Calculated properties

compound  space group  system  method  result
Ti3GaB  Cmcm  -  DFT (PBEsol)  near-Fermi-level density of states (DOS, window half-width ≈ 0.4 eV) 0.794 states/eV per atom; G_H 78.18 GPa; isotropic Young's modulus in the Voigt–Reuss–Hill (VRH) scheme 196.9 GPa; ω_max(Γ) of the simulation cell 629.3 cm⁻¹; ν_VRH 0.259; polycrystalline longitudinal sound velocity 6.822 km s⁻¹
Nb2TiPtS8  #156  +1.2% biaxial strain parallel to (0001)  rVV10  near-Fermi-level density of states (DOS, window half-width ≈ 0.4 eV) 0.443 states/eV per atom; E_strain 3.130 meV/atom; mean biaxial stress (tension positive) 1.992 GPa
Ba2CaSi6  R-3  -  LAK  near-Fermi-level density of states (DOS, window half-width ≈ 0.4 eV) 0.164 states/eV per atom
WVZr2  #166  -  DFT (PBEsol)  near-Fermi-level density of states (DOS, window half-width ≈ 0.4 eV) 1.391 states/eV per atom; maximum local spin moment 1.922 μ_B
Nb9Fe2Ru  C2/m  -  r2SCAN meta-GGA  near-Fermi-level density of states (DOS, window half-width ≈ 0.4 eV) 0.684 states/eV per atom; G_H 77.84 GPa; isotropic Young's modulus in the Voigt–Reuss–Hill (VRH) scheme 207.0 GPa; ω_max(Γ) of the simulation cell 269.2 cm⁻¹; formation energy referenced to the P4/mmm phases of Nb3Ru and Nb3Fe 38.09 meV/atom; ν_VRH 0.330
Ni2RuW  #65  -  HSE06 hybrid DFT  near-Fermi-level density of states (DOS, window half-width ≈ 0.4 eV) 0.489 states/eV per atom
Rh4YCa  #216  -  r2SCAN+SOC  near-Fermi-level density of states (DOS, window half-width ≈ 0.4 eV) 0.798 states/eV per atom
Pt3SiGe  #63  -  r2SCAN-L  near-Fermi-level density of states (DOS, window half-width ≈ 0.4 eV) 0.365 states/eV per atom
AlCa3O  #221  -  DFT-LDA  near-Fermi-level density of states (DOS, window half-width ≈ 0.4 eV) 0.593 states/eV per atom
Al3RuTa2  #194  -  DFT (PBEsol)  near-Fermi-level density of states (DOS, window half-width ≈ 0.4 eV) 0.635 states/eV per atom; G_H 104.2 GPa; isotropic Young's modulus in the Voigt–Reuss–Hill (VRH) scheme 264.5 GPa; elastic stiffness c11 316.3 GPa; elastic stiffness c12 119.2 GPa; elastic stiffness c13 133.3 GPa
In2Zn2Lu3Y  #115  -  r2SCAN meta-GGA  near-Fermi-level density of states (DOS, window half-width ≈ 0.4 eV) 0.574 states/eV per atom; G_H 35.76 GPa; isotropic Young's modulus in the Voigt–Reuss–Hill (VRH) scheme 91.57 GPa; ω_max(Γ) of the simulation cell 179.2 cm⁻¹; formation energy referenced to the Fm-3m phases of Y2ZnIn and Lu2ZnIn 2.245 meV/atom; ν_VRH 0.280
SnTi3  #63  -  r2SCAN meta-GGA  near-Fermi-level density of states (DOS, window half-width ≈ 0.4 eV) 1.028 states/eV per atom